Calculated properties

[rev-vdW-DF2] I_Cu defect 1.8 Å below the Cu(100) surface (remark: metastable, as the impurity lies over 1 eV lower away from the site): height of I relative to the top atomic plane of the clean surface = -1.51 angstrom, off-site relaxation distance of iodine = 0.24 angstrom, shortest I–Cu distance = 2.63 angstrom, atoms-in-molecules (AIM) charge of iodine = -0.10 e, maximum displacement of the host atoms = 0.35 angstrom
[rev-vdW-DF2] I in place of one Si atom in the top plane of the Si-terminated TaSi2(10-12) surface, I relaxes off the site: height of I relative to the top atomic plane of the clean surface = 1.22 angstrom, off-site relaxation distance of iodine = 1.72 angstrom, shortest I–Ta distance = 2.84 angstrom, atoms-in-molecules (AIM) charge of iodine = -0.45 e, maximum displacement of the host atoms = 0.12 angstrom
[rev-vdW-DF2] substitutional I at a top-layer Al site of the Al/Ni-terminated NiAl(110) surface, relaxed I position: off-site (remark: metastable, as the impurity lies lower away from the site): height of I relative to the top atomic plane of the clean surface = 1.34 angstrom, off-site relaxation distance of iodine = 1.40 angstrom, shortest I–Ni distance = 2.66 angstrom, shortest I–Al distance = 2.96 angstrom, atoms-in-molecules (AIM) charge of iodine = -0.31 e, maximum displacement of the host atoms = 0.12 angstrom
[rev-vdW-DF2] single I_Si defect 0.6 Å beneath the Si-terminated (111) surface of C54-TiSi₂, unit cell with a < b < c, I leaves the site during geometry optimization (remark: the clean surface is partly reconstructed): height of I relative to the top atomic plane of the clean surface = 0.62 angstrom, off-site relaxation distance of iodine = 1.52 angstrom, shortest I–Ti distance = 2.84 angstrom, shortest I–Si distance = 3.22 angstrom, atoms-in-molecules (AIM) charge of iodine = -0.52 e, maximum displacement of the host atoms = 0.28 angstrom